- LiMgPtAl intermetallic [F-43m, cubic]: r2SCAN meta-GGA bulk modulus 103 GPa